Q: What does transition-state theory on r2SCAN+rVV10 give for the reaction Si-O + H2 → Si-H + H-O of one molecule with one Si-O bond in a-HfSiO₄ (single site chosen for a low-energy product: bond length 1.6 Å, Si under attack with 4 O neighbors, departing O with 2 Si neighbors and a bond angle of 130°) (remark: not checked against measurements; a learned potential made the glass; the attacked bond doesn't fully break; no tunnelling or back reaction)?
A: The log₁₀(k_0/s⁻¹) at 25 °C, with the zero-point term absorbed into the prefactor k_0 is 12.8, the log₁₀(k_0/s⁻¹) at 400 °C, with the zero-point term absorbed into the prefactor k_0 is 12.5 and the log₁₀(k_0/s⁻¹) at 900 °C, with the zero-point term absorbed into the prefactor k_0 is 12.3.

Task: estimate the r2SCAN+rVV10//rev-vdW-DF2 result for the sublimation 1/2 Hf2(dmap)2(OiPr)6(s) → HfC14H33NO4(g) (hypothetical molecular solid isotypic with the zirconium analogue, ordered approximant of a disordered crystal, P1̄, Z(primitive) = 2) (remark: the same calculation in rev-vdW-DF2 missed its lab check on differences between like compounds).
Answer: sublimation energy excluding zero-point and thermal contributions 180.8 kJ mol⁻¹ and estimated sublimation enthalpy ΔH_sub at 298 K (static ΔE_sub − 2RT) 175.8 kJ mol⁻¹

Task: estimate the BEEF-vdW on rescaled rev-vdW-DF2 geometries result for a single I-for-Ti substitution 3.8 Å under the mixed Si–Ti termination of Ti5Si3(0001) (remark: the same calculation in rev-vdW-DF2 missed its lab check on pure metals).
Answer: substitution energy ΔE_sub (I source: HI gas minus 0.5 H₂, Ti sink: solid Ti) 5.70 eV

Task: estimate the RPBE-D3//r2SCAN+rVV10 result for ClF₃ on monoclinic HfO₂(001) after fluorination to 7.6 bridging F per square nanometre (molecular adsorbate, areal density 0.95 nm⁻²) (remark: not checked against measurements; one of several forms of this termination; the surface is metastable, as it has a lower form; at best metastable, as a reacted form is lower in r2SCAN+rVV10).
Answer: adsorption energy, negative when adsorption is favourable -0.44 eV

Q: What does r2SCAN+rVV10//rev-vdW-DF2 give for SiF2I adsorbed on Si-terminated ZrSi2(021) (axes c < a < b) (remark: the same calculation in rev-vdW-DF2 missed its lab check)?
A: The E_form using HF, SiH₄, HI and H₂ gases as references is -4.46 eV.

Task: estimate the r2SCAN+rVV10 result for the reaction RuCpEt(CO)2 → Ru(C5H5)Et(CO)* + CO* (RuCpEt(CO)2 = dicarbonyl(cyclopentadienyl)(ethyl)ruthenium) on bare Cu(111) surface (0.88 nm² of surface per supercell).
Answer: Bader atomic charge of the Cu atom taking part in the reaction, at the transition state 0.13 e, Bader atomic charge of the Ru atom taking part in the reaction, at the transition state 0.67 e and Bader atomic charge of the C atom taking part in the reaction, at the transition state 0.77 e

Q: What does B2GP-PLYP-D3(BJ)//ωB97X-D3(BJ) give for cleavage of the Co(CO)–H bond in gas-phase CoH(CO) (remark: not checked against measurements)?
A: The D_0 is 3.20 eV.

Q: What does DLPNO-CCSD(T)/CBS//B3LYP-D4 plus ωB97M-V/SMD solvation give for NH₄⁺-assisted cleavage by F⁻ of the Si–O bond in a Si(OH)F₂-OSiH₃ cluster representing SiO₂ in water (extra explicit H2O: 3, etchant: 1 mol/L, preassociated, mechanism: associative) (remark: this method missed its lab check)?
A: The Gibbs free energy of the third intermediate (adduct) relative to the separated reactants at 25 °C is 40.7 kJ mol⁻¹ and the Gibbs free energy of the product complex relative to the separated reactants at 25 °C is -2.2 kJ mol⁻¹.

Q: What does ωB97M-V//r2SCAN+rVV10 give for the reaction Ni* + F* + HCl(g) → NiCl* + HF(g) at a top Ni atom (originally bonded to 5 F) on NiF₂(110) surface (periodic surface cell, 1.20 nm² in area) (remark: not checked against measurements; a state may be metastable)?
A: The energy of reaction for ligand uptake is 0.06 eV.

Task: estimate the transition-state theory with Eckart tunneling on PBE0-D3(BJ)//ωB97X-D3(BJ) result for the silyl-transfer reaction GaF₃ + SiH₂Cl₂ → Ga(SiHCl₂)F₂ + HF in the gas phase (remark: not checked against measurements).
Answer: log10 of the bimolecular rate constant in cm³/(molecule·s) at 100 °C (high-pressure limit) -29.8, log10 of the bimolecular rate constant in cm³/(molecule·s) at 200 °C (high-pressure limit) -26.5, log10 of the bimolecular rate constant in cm³/(molecule·s) at 300 °C (high-pressure limit) -24.3 and log10 of the bimolecular rate constant in cm³/(molecule·s) at 400 °C (high-pressure limit) -22.7

Q: What does r2SCAN + transition-state theory give for oxygen vacancy (V_O) in amorphous indium gallium zinc oxide with In:Ga:Zn = 2:3:1 (sample #5, 174 atoms) (remark: a learned potential made the glass; not checked against measurements)?
A: The log10 D (cm²/s) at 100 °C, q = +2 is -19.9, the log10 D (cm²/s) at 200 °C, q = +2 is -16.1, the log10 D (cm²/s) at 300 °C, q = +2 is -13.6 and the log10 D (cm²/s) at 400 °C, q = +2 is -11.9.

Q: What does HSE06 give for B-site Nb substitutional in a freestanding hexagonal BN sheet?
A: The most stable charge state for E_F at midgap is 0.00 e, the largest stable q (signed) is 1 e and the minimum stable charge state is -1 e.

Q: What does r2SCAN give for Cr on W's site at the top of the slip by 1/2[11-1] on (112) in W (Im-3m)?
A: The Bader charge of Cr at the site nearest the fault plane is 0.26 e, the nearest-neighbor distance of Cr on the site nearest the fault plane is 2.571 Å, the chromium Bader net charge away from the fault (bulk-like site) is 0.39 e, the Cr nearest-neighbour distance far from the fault plane is 2.712 Å and the relaxation volume at a bulk-like site far from the fault plane is -3.7 Å3.

Task: estimate the detailed balance with unit sticking on r2SCAN+rVV10//rev-vdW-DF2 result for CH₃CH₂CH₃* on Al/Sc-terminated Al₃Sc(111) (remark: the same calculation in rev-vdW-DF2 missed its lab check on binding energies).
Answer: base-10 logarithm of the desorption rate constant in s⁻¹ at 200 °C 11.4, base-10 logarithm of the desorption rate constant in s⁻¹ at 300 °C 12.0 and base-10 logarithm of the desorption rate constant in s⁻¹ at 400 °C 12.4

Q: What does r2SCAN on PBEsol geometries give for a-Cu₈₀P₂₀ (structure obtained by quenching the liquid) (remark: a learned potential made the glass)?
A: The density of states at the Fermi energy N(E_F) is 0.26 states/(eV atom).

Q: What does harmonic transition-state theory on RPBE//rev-vdW-DF2 give for the reaction Al(CH3)3Cl* + TiCpCl2* → Ti(CH3)CpCl2* + Al(CH3)2Cl* on Al-terminated Al3Ti(110) (remark: an adsorbate has partly split; only an estimate, as no saddle converged)?
A: The log10 of the site-normalized backward rate constant in s⁻¹ at unit coverages, 300 °C is 12.4.

Q: What does r2SCAN+rVV10 give for bismuth adatom on a free-standing trigonal-prismatic (2H) MoS₂ monolayer (remark: the carrier is lower when delocalised; such values missed their lab check)?
A: The (-1/0) acceptor level above the valence band is 2.26 eV, the (-1/0) acceptor level below the conduction band is -0.49 eV and the ε(0/-1) vs. vacuum is -3.90 eV.

Task: estimate the harmonic transition-state theory on rev-vdW-DF2 result for the reaction MoO2Cl2* + H* → MoO2Cl* + HCl* on Mo(110) precovered with 5.3 H per nm² (1.12 nm² cell) (remark: this method missed its lab check on clean surfaces' barriers; it may split as it lands; only an estimate, as no saddle converged; may be too fast, as any rise to the separated fragments isn't counted).
Answer: log10 of the forward rate constant in site⁻¹ s⁻¹ at 200 °C and unit coverages -16.0, log10 of the forward rate constant in site⁻¹ s⁻¹ at 300 °C and unit coverages -10.5 and log10 of the forward rate constant in site⁻¹ s⁻¹ at 400 °C and unit coverages -6.6

Q: What does PBEsol give for the band of the antisymmetric Si-N stretch of N bonded to Hf and two Si (mixed with the Hf-N stretch of N bonded to Hf and two Si; one mode per cell) at the reacting site after the step Hf(NEtMe)4 → Hf(NEtMe)3* + NEtMe* on adsorbate-free β-Si₃N₄(0001) surface (computational cell 1.5 nm² in area) (remark: not checked against measurements; the product may have lower forms)?
A: The I_IR per cell (E ⊥ surface) is 77 km/mol.

Task: estimate the r2SCAN result for interstitial O in amorphous In-Zn-O with an In/Zn atomic ratio of 1/5 (charge -2, as an oxide ion, with O bonded to Zn at 1.93 Å, Zn at 1.93 Å, Zn at 2.03 Å, In at 2.17 Å) (remark: a learned potential made the glass).
Answer: harmonic frequency of the defect's highest localized mode with the host clamped 559 cm-1 and Bader charge on that O atom -1.27 e

Task: estimate the LDA result for wurtzite-structure Al₀.₇₅Sc₀.₂₅N with 8.33% of its cation sites occupied by La ((0001) film, 0% biaxial strain, one Al₃₂Sc₁₂La₄N₄₈ SQS) (remark: the same calculation in r2SCAN+rVV10 missed its lab check).
Answer: in-plane optical dielectric constant (perpendicular to c) 5.75 and electronic contribution-only relative permittivity ε_∞,33, 3 ∥ c 5.91

Task: estimate the HSE06 (partly with r2SCAN force constants) + T-matrix and Boltzmann transport result for Ge substituting for C in 4H-silicon carbide (hexagonal C position in the 4H lattice, charge q = +2, 2 unpaired e⁻, free-carrier scattering omitted, directional avg.) (remark: the same calculation in r2SCAN missed its lab check on dopants that give free carriers; the defect's scattering is probably a little low; leaves out scattering by the defect's spin or reorientation; rough, as it's largely extrapolated to long waves; rough, as its electronic state depends on the k-points; the force constants are rough).
Answer: phonon heat conductivity for 1 × 10²¹ defects per cubic centimeter at 300 K 17.5 W m⁻¹ K⁻¹

Q: What does PBEsol ΔSCF on HSE06 geometries give for a C atom (bonded to 1 O at 1.57 Å and 3 Si at 1.92 to 2.00 Å; 2.0 Å from the defect's centre; 0.8 Å into the 4H-SiC from the interface at the C face (000-1) of 4H-SiC) at interstitial H (charge +1; 0.8 Å into the amorphous SiO2 from the interface at the C face (000-1) of 4H-SiC) in a stack of nitrided SiO₂ on the 4H-SiC{0001} faces (remark: atoms' shifts narrowly missed their lab check; one small model of the interface; a final state kept from drawing electrons into an empty level)?
A: The C 1s XPS peak shift toward higher binding energy relative to the mean line inside defect-free 4H-SiC is 3.12 eV, the initial-state part of ΔE_B(C 1s) w.r.t. the mean E_B of interior sites in 4H-SiC with the defect absent is 3.05 eV and the C 1s binding energy shift due to final-state effects, relative to the average inside the 4H-SiC with the defect absent is 0.07 eV.

Q: What does B2GP-PLYP-D3(BJ)//ωB97X-D3(BJ) give for the gas-phase dissociative electron attachment e⁻ + C2F4 → C2F3 + F⁻ (parent molecule: tetrafluoroethylene) (remark: not checked against measurements)?
A: The thermochemical onset at 0 K is 2.02 eV.